DFT results

Rb2Na2Sn2Sb2BrCl [R3m], (11-23) surface | r2SCAN+rVV10 (remark: may be polar) | surface energy: 0.5 J/m2
zinc-blende BBi | r2SCAN+rVV10 | volume: 20 Å³/atom
Li₂RhAs [F-43m, No. 216] | r²SCAN | resistivity at 300 K of a square wire 8 nm wide in r2SCAN: 50.4 μΩ cm
LiBa₆ScTe₄S₆ [P-3, No. 147] | HSE06 | calculated band gap: 0.6 eV
ScMgAu₂ [P4/mmm, No. 123] | r²SCAN | density: 10.40 g/cm³ | energy above competing phases: 31 meV/atom | cohesive energy: 3.88 eV/atom | states at Fermi level: 0.45 per eV per atom
Li₄PdH₄ [I4/m, No. 87] | r²SCAN | volume: 9 Å³/atom
Cs2Hf3Ge3WO16 [Cm], (110) surface | r²SCAN | surface energy: 0.5 J/m2
Ni2FeF6 [P42/mnm] | r2SCAN+U | volume: 11 Å³/atom
BaLa₂Se₄ [I-42d, No. 122] | HSE06 | calculated band gap: 2.6 eV
KMo₂O₄ [P-1, No. 2], temperature: 900, bands: hse06, carriers: electrons, doping: 19 | AMSET without the carriers' screening of phonons (r2SCAN's bands fitted to HSE06's, with spin-orbit coupling) | mobility of electrons at 900 K by AMSET: 1 cm²/(V s) | mobility of electrons at 900 K by AMSET along the second-best axis: 0.0 cm²/(V s) | share of polar phonons in the pure crystal's scattering of electrons at 900 K: 95 % | rate at which polar phonons scatter electrons in the pure crystal at 900 K: 720.3 per ps | mobility with 10¹⁹ electrons per cm³ at 900 K by AMSET: 1 cm²/(V s) | conductivity with 10¹⁹ electrons per cm³ at 900 K by AMSET: 1 S/cm
KBa3Bi3SnO12 [R-3m] | r2SCAN+rVV10 | width of the clear window above the lowest plasmon: 0.56 eV | width of the hyperbolic range of photon energy: 0.00 eV | chroma C*: 9 | lightness L*: 37 | redness a*: -6 | yellowness b*: -7
InSiSe3 [R-3], wavelength: 470, thickness: 400, diameter: 20, bias: 0.8, gap: HSE06, bands: semilocal | HSE06, with r2SCAN's spin-orbit correction | calculated band gap in the photodiode: 1.67 eV
PaAl2Ge [P4/mmm] | r2SCAN, intrinsic part, bands filled at 300 K | spin Hall conductivity in r2SCAN: -90 ħ/e S/cm | spin Hall conductivity in r2SCAN with the spin along its own flow: 1 ħ/e S/cm
Cd₄TeSeS₂ [I-42m, No. 121] | PBEsol, with HSE06's band energies | weighted hole mobility, the mobility times the density-of-states mass to the power 3/2: 31 cm²/(V s) | hole mobility in the basal plane, where the crystal is tetragonal, trigonal or hexagonal: 83 cm²/(V s)
MgSi₂O₅ [P-1, No. 2] | r²SCAN | electronic permittivity: 2.29 | lowest optical vibration at Γ: 61 cm⁻¹ | highest vibration at Γ, with the longitudinal shift: 1262 cm⁻¹
Ca₃CdO₄ [I4/mmm, No. 139] | r2SCAN, of the electrons alone, at long wavelengths | birefringence: 0.017 | refractive index: 1.997
CaO | HSE06 | calculated least direct gap: 5.73 eV [experimental value: smallest direct gap 6.88 eV (NaCl structure, 2 K, at X)]
PbVO₃ [Imma, No. 74] | r2SCAN+U | shear modulus: 21 GPa | Young's modulus: 55 GPa
Pr₂RuCd₄ [P4/nmm, No. 129] | r²SCAN | width of the hyperbolic range of photon energy: 0.00 eV | chroma C*: 1 | lightness L*: 79 | redness a*: 0.00 | yellowness b*: -1 | share of sunlight that a flat surface absorbs: 44 %
Al₂TiO₅ [P-1, No. 2] | r²SCAN | volume: 10 Å³/atom
Tl₂SeO₃ [P-3m1, No. 164] | HSE06, on the structure from r2SCAN+rVV10 | electronic permittivity in HSE06: 4.25
double half-Heusler Ti₂FeNiSb₂ | HSEsol | magnetic moment: 0.0 μB/atom
(10-1)-oriented PbS₂ surface [C2/c, No. 15] | r2SCAN+rVV10 | ionization potential: 5.2 eV
MgZnS2 [P-4m2] | r²SCAN | electronic permittivity by r2SCAN: 4.53